Q: What does harmonic transition-state theory on optB88-vdW//rev-vdW-DF2 give for Mo(CH₂CHCHCH₂)₃* dissociation to Mo(CH₂CHCHCH₂)₂(CH₂CHCCH₂)* + H* on NH/Mo(110) with 9.1 NH species/nm² (1.75 nm² cell) (remark: the same calculation in rev-vdW-DF2 missed its lab check on clean surfaces' barriers; an adsorbed state may be short-lived; the layer has a lower arrangement that the search missed; may be too fast, as any rise to the separated fragments isn't counted)?
A: The log₁₀ of the forward rate constant k_f (s⁻¹) at 200 °C is 7.6, the log₁₀ of the forward rate constant k_f (s⁻¹) at 300 °C is 8.6 and the log₁₀ of the forward rate constant k_f (s⁻¹) at 400 °C is 9.3.

Task: estimate the harmonic transition-state theory on optB88-vdW//rev-vdW-DF2 result for the reaction Al(C2H5)2(acac)* → Al(C2H5)(acac)* + C2H5* on Al/Cu-terminated θ-CuAl2(101) (acac: acetylacetonate) (remark: the same calculation in rev-vdW-DF2 missed its lab check on barriers; the saddle has no imaginary mode on a rigid slab; the surface itself rearranges; the barrier may be too low, as DFT didn't follow the whole path; the barrier may be far too high, as the path may not begin at the reactant's lowest pose).
Answer: log₁₀ of the forward rate constant k_f (s⁻¹) at 200 °C 1.6, log₁₀ of the forward rate constant k_f (s⁻¹) at 300 °C 3.4, log₁₀ of the forward rate constant k_f (s⁻¹) at 400 °C 4.7, log10 of the reverse rate coefficient in s⁻¹ per surface site at 300 °C, for unit coverages of the reacting species -1.9 and reactive sticking coefficient at 300 °C (log10) -5.0

Task: estimate the harmonic transition-state theory on rev-vdW-DF2 result for the reaction Hf(CH3O)(MeCp)2(CH3)* → Hf(CH3O)(MeCp)2* + CH3* on Si-terminated HfSi(210) (axes b < c < a) (remark: this method missed its lab check on barriers).
Answer: log₁₀ of the forward rate constant k_f (s⁻¹) at 200 °C 6.4, log₁₀ of the forward rate constant k_f (s⁻¹) at 300 °C 7.6, log₁₀ of the forward rate constant k_f (s⁻¹) at 400 °C 8.4, log10 of the reverse rate coefficient in s⁻¹ per surface site at 300 °C, for unit coverages of the reacting species 4.3 and reactive sticking coefficient at 300 °C (log10) 0.0

Task: estimate the harmonic transition-state theory on RPBE//rev-vdW-DF2 result for the dissociation of adsorbed N₂H₄ into NH₂NH* and H* on Ru(0001) bearing 2.9 trimethylenemethane per nm² (1.02 nm² cell, tmm: trimethylenemethane) (remark: the reactant is unbound in this method, so this means little).
Answer: log₁₀ of the forward rate constant k_f (s⁻¹) at 200 °C 7.9, log₁₀ of the forward rate constant k_f (s⁻¹) at 300 °C 9.0 and log₁₀ of the forward rate constant k_f (s⁻¹) at 400 °C 9.8

Task: estimate the harmonic transition-state theory on optB88-vdW//rev-vdW-DF2 result for the reaction TiCpCl3* + H* → TiCpCl2* + HCl* on Si-terminated C54-TiSi2(111) precovered with 13.9 H per nm² (1.36 nm² cell) (remark: the same calculation in rev-vdW-DF2 missed its lab check on clean surfaces' barriers; the surface itself rearranges; may include a further rebuilding of the surface; may be too fast, as any rise to the separated fragments isn't counted).
Answer: log10 of the forward rate constant in s⁻¹ at 200 °C, per site at unit coverages -2.8, log10 of the forward rate constant in s⁻¹ at 300 °C, per site at unit coverages 0.0 and log10 of the forward rate constant in s⁻¹ at 400 °C, per site at unit coverages 2.0

Task: estimate the harmonic transition-state theory on r²SCAN+rVV10//rev-vdW-DF2 result for the elementary step cod* → cyclo[CH₂CH₂CHCHCH₂CHCHCH]* + H* on the Ir(100) surface (cod: 1,5-cyclooctadiene) (remark: the same calculation in rev-vdW-DF2 missed its lab check on barriers).
Answer: log₁₀ of the forward rate constant k_f (s⁻¹) at 200 °C 9.7, log₁₀ of the forward rate constant k_f (s⁻¹) at 300 °C 10.2, log₁₀ of the forward rate constant k_f (s⁻¹) at 400 °C 10.6, log10 of the reverse rate coefficient in s⁻¹ per surface site at 300 °C, for unit coverages of the reacting species 2.0 and reactive sticking coefficient at 300 °C (log10) 0.0

Task: estimate the harmonic transition-state theory on RPBE//rev-vdW-DF2 result for the reaction CH3CH2CHC* → CH3CHCHC* + H* on Co/Si-terminated CoSi2(110).
Answer: log₁₀ of the forward rate constant k_f (s⁻¹) at 200 °C 0.1, log₁₀ of the forward rate constant k_f (s⁻¹) at 300 °C 2.2, log₁₀ of the forward rate constant k_f (s⁻¹) at 400 °C 3.6 and log10 of the reverse rate coefficient in s⁻¹ per surface site at 300 °C, for unit coverages of the reacting species 7.5

Q: What does harmonic transition-state theory on RPBE//rev-vdW-DF2 give for the elementary step CH₂CHCH* + * → CH₂CCH* + H* on Rh(100)?
A: The log₁₀ of the forward rate constant k_f (s⁻¹) at 200 °C is 11.2, the log₁₀ of the forward rate constant k_f (s⁻¹) at 300 °C is 11.5, the log₁₀ of the forward rate constant k_f (s⁻¹) at 400 °C is 11.8 and the log10 of the reverse rate coefficient in s⁻¹ per surface site at 300 °C, for unit coverages of the reacting species is 7.7.

Q: What does harmonic transition-state theory on r²SCAN+rVV10//rev-vdW-DF2 give for the splitting of adsorbed MoI₄ into adsorbed MoI₃ and one iodine adatom on Si-terminated Mo₃Si(110) with silicon predeposited at an areal density of 8.9 atoms/nm² (1.35 nm² cell) (remark: the same calculation in rev-vdW-DF2 missed its lab check on clean surfaces' barriers; may be too fast, as any rise to the separated fragments isn't counted)?
A: The log₁₀ of the forward rate constant k_f (s⁻¹) at 200 °C is 10.4, the log₁₀ of the forward rate constant k_f (s⁻¹) at 300 °C is 10.7, the log₁₀ of the forward rate constant k_f (s⁻¹) at 400 °C is 10.9 and the reactive sticking coefficient at 300 °C (log10) is 0.0.

Q: What does harmonic transition-state theory on rev-vdW-DF2 give for the step ZrCl₄* + AlH₃* → AlH₃Cl* + ZrCl₃* on ZrAl₃(110) (D0_23 structure, Al-terminated) (remark: this method missed its lab check on barriers)?
A: The log10 of the forward rate constant in s⁻¹ at 200 °C, per site at unit coverages is 0.2, the log10 of the forward rate constant in s⁻¹ at 300 °C, per site at unit coverages is 2.4, the log10 of the forward rate constant in s⁻¹ at 400 °C, per site at unit coverages is 4.0 and the log10 of the reverse rate coefficient in s⁻¹ per surface site at 300 °C, for unit coverages of the reacting species is 9.1.

Task: estimate the harmonic transition-state theory on r²SCAN+rVV10//rev-vdW-DF2 result for HfF₂* + H* → HfF* + HF* on HfN(100) (Hf/N termination) (remark: the same calculation in rev-vdW-DF2 missed its lab check on barriers; freeing the products takes more than this barrier; the path's real top is probably higher; only an estimate, as no saddle converged; a reactant or product has no intact minimum).
Answer: log10 of the forward rate constant in s⁻¹ at 200 °C, per site at unit coverages -23.0, log10 of the forward rate constant in s⁻¹ at 300 °C, per site at unit coverages -16.7 and log10 of the forward rate constant in s⁻¹ at 400 °C, per site at unit coverages -12.3

Q: What does harmonic transition-state theory on rev-vdW-DF2 give for the reaction H2* → 2 H* on Ni/Si-terminated NiSi(010) (axes b < a < c) (remark: this method missed its lab check on barriers)?
A: The log₁₀ of the forward rate constant k_f (s⁻¹) at 200 °C is 9.9, the log₁₀ of the forward rate constant k_f (s⁻¹) at 300 °C is 10.4, the log₁₀ of the forward rate constant k_f (s⁻¹) at 400 °C is 10.8, the log10 of the reverse rate coefficient in s⁻¹ per surface site at 300 °C, for unit coverages of the reacting species is 3.8 and the reactive sticking coefficient at 300 °C (log10) is -3.8.

Q: What does harmonic transition-state theory on rev-vdW-DF2 give for the reaction Al(N(CH3)2)F2* → Al(N(CH3)2)F* + F* on Al-terminated Ni2Al3(10-11) (remark: this method missed its lab check on barriers)?
A: The log₁₀ of the forward rate constant k_f (s⁻¹) at 200 °C is 7.3, the log₁₀ of the forward rate constant k_f (s⁻¹) at 300 °C is 8.3, the log₁₀ of the forward rate constant k_f (s⁻¹) at 400 °C is 9.0, the log10 of the reverse rate coefficient in s⁻¹ per surface site at 300 °C, for unit coverages of the reacting species is 10.8 and the reactive sticking coefficient at 300 °C (log10) is 0.0.

Task: estimate the harmonic transition-state theory on rev-vdW-DF2 result for Si₂Cl₆ decomposition (Si₂Cl₆* → 2 SiCl₃*) on Si-terminated tetragonal MoSi₂(112) predosed with 6.5 Cl per nm² (1.24 nm² cell) (remark: this method missed its lab check on clean surfaces' barriers; the surface itself rearranges; the layer rearranges into a higher form than its reference, and a lower one may exist; may include a further rebuilding of the surface; a lower path, on which other bonds change too, may exist; may be too fast, as any rise to the separated fragments isn't counted).
Answer: log₁₀ of the forward rate constant k_f (s⁻¹) at 200 °C -25.9, log₁₀ of the forward rate constant k_f (s⁻¹) at 300 °C -19.4, log₁₀ of the forward rate constant k_f (s⁻¹) at 400 °C -14.9 and log10 γ (reaction probability per gas-phase collision with the surface, no blocking by the layer, 300 °C) -32.3

Task: estimate the harmonic transition-state theory on RPBE//rev-vdW-DF2 result for the surface reaction Al(C₂H₅)₃* + RuF₅* ⟶ Al(C₂H₅)₃F* + RuF₄* on the Al/Ru-terminated RuAl(110) slab (remark: further bonds break past the saddle).
Answer: log10 of the forward rate constant in s⁻¹ at 200 °C, per site at unit coverages 5.2, log10 of the forward rate constant in s⁻¹ at 300 °C, per site at unit coverages 6.4 and log10 of the forward rate constant in s⁻¹ at 400 °C, per site at unit coverages 7.2

Task: estimate the harmonic transition-state theory on RPBE//rev-vdW-DF2 result for the reaction ScCp2Cl* → ScCp2* + Cl* on Sc/Si-terminated ScSi(010) (axes c < a < b).
Answer: log₁₀ of the forward rate constant k_f (s⁻¹) at 200 °C 10.6, log₁₀ of the forward rate constant k_f (s⁻¹) at 300 °C 11.0, log₁₀ of the forward rate constant k_f (s⁻¹) at 400 °C 11.2, log10 of the reverse rate coefficient in s⁻¹ per surface site at 300 °C, for unit coverages of the reacting species 9.0 and reactive sticking coefficient at 300 °C (log10) -1.9